Simulation summary

Formula	Space group	Case	Theory	Remark	Result
manganese interstitial in amorphous HfSiO$_4$	-	charge 0, mean over cells	r2SCAN meta-GGA	a learned potential made the glass	QTAIM charge of Mn at the start of migration 1.45 e; initial-state total magnetic moment for migration 5 Bohr magnetons; nearest-neighbor distance of Mn in the initial state of migration 2.11 Å; network deformation energy of the glass in the initial configuration of the diffusion hop 6.95 eV
Ta$_5$N$_6$	P6$_3$/mcm	N-site Mn	r2SCAN meta-GGA	a structure wasn't relaxed in its final electronic state	Mn Bader charge 0.01 e; local magnetic moment on Mn 1.86 Bohr magnetons; relaxation volume ΔV$_{rel}$ 3.8 Å³; d$_{min}$(Mn-N) 2.27 Å; d$_{min}$(Mn-Ta) 2.28 Å
MoC (molybdenum monocarbide)	P$\bar{6}$m2	Mo-site Mn	r2SCAN meta-GGA	-	Mn Bader charge 0.93 e; local magnetic moment on Mn 0.86 Bohr magnetons; relaxation volume ΔV$_{rel}$ -4.2 Å³; d$_{min}$(Mn-C) 2.15 Å; d$_{min}$(Mn-Mo) 2.79 Å
manganese interstitial in amorphous Si$_3$N$_4$	-	charge 0, mean over cells' lowest sites	r2SCAN meta-GGA	a learned potential made the glass; the guest binds to a flaw of the glass in some cells	q$_{Bader}$(Mn) 1.20 e; total spin moment of the cell 4.5 Bohr magnetons
Ni3Si	Pm-3m	Mn on Si's site	r2SCAN meta-GGA	-	Mn Bader charge 0.72 e; local magnetic moment on Mn 3.61 Bohr magnetons; relaxation volume ΔV$_{rel}$ 3.6 Å³; d$_{min}$(Mn-Ni) 2.49 Å
Cu (copper)	Fm$\bar{3}$m	(111) cleavage through a layer of substitutional Mn on Cu sites, 6.03 Mn per nm² or 1 per 3 primitive cells of the plane, neutral cell, cut between atomic planes 2.06 Å apart, with Mn on the relaxed surface after cleaving	r2SCAN meta-GGA	-	Mn Bader charge 0.69 e; d$_{min}$(Mn-Cu) 2.546 Å; height h_Mn above the highest host surface atom 0.31 Å; local magnetic moment on Mn 4.00 Bohr magnetons
extra Mn atom in organosilicate glass (SiCOH), CH$_2$ bridge fraction 25%	-	charge +1, mean over cells	r2SCAN meta-GGA	the glass is a bond-switching model; an electronic state is unsure	Bader atomic charge of Mn at the TS of the hop 0.93 e; N↑ − N↓ at the saddle point of migration 5.3 Bohr magnetons; d$_{NN}$(Mn) at the migration transition state 2.18 Å; host strain energy at the saddle point of the hop 0.54 eV